Relaxed structures from a DFT study of the reaction Nb(CH3)3Cl2* → Nb(CH3)2Cl2* + CH3* on Si-terminated NbSi2(10-12) precovered with 9.8 H per nm²

They can include metastable forms and reference structures, such as a clean host or a free molecule. Learned potentials proposed many of the starting structures, and made any amorphous part.

A slab (H15Nb27Si60), relaxed in rev-vdW-DF2 with the first 45 atoms held:
102
Lattice="14.3393 0 0 -4.658 10.7008 0 0 0 25" pbc="T T F"
Si 10.837 1.617 6
Si 6.56 2.243 6.037
Si -0.275 5.184 6
Si 9.787 5.81 6.037
Si 2.952 8.751 6
Si -1.325 9.377 6.037
Si 13.782 0.504 6.487
Si 2.67 4.071 6.487
Si 5.897 7.638 6.487
Nb 8.364 0.541 6.881
Si 4.105 1.081 6.863
Nb 11.592 4.108 6.881
Si 7.332 4.648 6.863
Nb 0.479 7.674 6.881
Si 10.559 8.215 6.863
Nb 0.284 2.986 7.313
Nb 3.511 6.553 7.313
Nb 6.738 10.12 7.313
Nb 1.702 0.082 7.744
Nb 4.929 3.648 7.744
Nb 8.156 7.215 7.744
Si 9.119 3.031 7.763
Si -1.993 6.598 7.763
Si 1.234 10.165 7.763
Si 12.238 1.901 8.138
Si 1.126 5.468 8.138
Si 4.353 9.035 8.138
Si 6.803 2.023 8.588
Si 2.526 2.649 8.626
Si 10.03 5.59 8.588
Si 5.753 6.216 8.626
Si -1.082 9.157 8.588
Si 8.981 9.783 8.626
Si 9.748 0.911 9.076
Si -1.364 4.478 9.076
Si 1.863 8.045 9.076
Nb 4.331 0.947 9.47
Si 0.071 1.487 9.451
Nb 7.558 4.514 9.47
Si 3.298 5.054 9.451
Nb 10.785 8.081 9.47
Si 6.525 8.621 9.451
Nb 10.589 3.393 9.901
Nb -0.523 6.96 9.901
Nb 2.704 10.526 9.901
Nb 11.994 0.495 10.313
Si 5.091 3.454 10.31
Nb 0.896 4.059 10.337
Si 8.315 6.998 10.332
Nb 4.119 7.619 10.3
Si -2.816 10.56 10.33
Si 8.198 2.292 10.691
Si 11.435 5.846 10.697
Si 0.36 9.394 10.681
Si 9.237 9.607 11.139
Si 2.723 2.394 11.17
Si 12.853 3.063 11.226
Si 6.012 6.031 11.174
Si 1.726 6.616 11.177
Si 4.952 10.185 11.189
Si -2.105 8.42 11.642
Si 5.654 1.378 11.731
Si 8.935 4.913 11.712
Nb 3.587 4.939 12.023
Nb 0.269 1.341 12.101
Si 10.35 1.917 12.081
Nb 6.785 8.509 12.091
Si 2.577 8.984 12.073
Si -0.706 5.41 12.196
Nb 6.567 3.805 12.393
Nb 9.769 7.426 12.472
Nb 3.336 0.23 12.575
Nb 11.165 4.41 12.82
Si 12.06 0.316 12.912
Nb 7.946 0.839 12.856
Si 1.258 4.126 12.927
Si 4.324 7.427 12.903
Nb 0.151 7.968 12.882
Si 7.404 6.157 13.217
H 8.43 8.629 13.205
Si -3.633 9.737 13.229
Si 4.08 2.692 13.317
H 5.077 4.735 13.283
Si 1.032 10.293 13.501
H 0.8 2.718 13.568
Si 8.894 3.276 13.607
Si -2.258 6.743 13.552
H 0.228 0.324 13.813
H 2.791 1.522 13.774
Si 12.575 2.445 13.824
Si 2.025 6.356 13.836
Si 5.055 9.694 13.777
H -2.243 10.085 14.057
H 4.358 0.293 14.188
H 9.167 0.545 14.25
H -1.119 7.518 14.406
H 0.888 8.9 14.424
H 6.718 0.378 14.459
H 4.396 2.793 14.787
H 13.188 2.259 15.2
H 5.303 9.418 15.236
H 2.395 6.057 15.271
